the gas-phase dissociation Bi(NMe2)3 → Bi(NMe2)2 + NMe2 was studied in PBE0-D3(BJ)//ωB97X-D3(BJ) (remark: not checked against measurements), where its bond dissociation energy at 0 K equals 1.84 eV.

Within PBE0-D3(BJ)//ωB97X-D3(BJ), the gas-phase dissociation WF5(OtBu) → WF5 + OtBu (remark: not checked against measurements) is found to have a bond dissociation energy at 0 K of 4.02 eV.

Within CCSD(T)//ωB97X-D3(BJ), the gas-phase dissociation ZrF2(NMe2) → ZrF2 + NMe2 (remark: not checked against measurements; a ground state's spin is unsure) is found to have a bond dissociation energy at 0 K of 4.26 eV.

the dissociation of RuO2Cl2 into RuOCl2 and O in the gas phase was studied in CCSD(T)//ωB97X-D3(BJ) (remark: not checked against measurements; some of this molecule's thresholds have a large triples correction; a ground state's spin is unsure; spin-contaminated), where its bond dissociation energy at 0 K equals 3.92 eV.